| Formula | Space group | Method | Bulk modulus [GPa] |
|---|---|---|---|
| rhombohedral Ru12LaB6 | R-3m, rhombohedral | r²SCAN | 260 |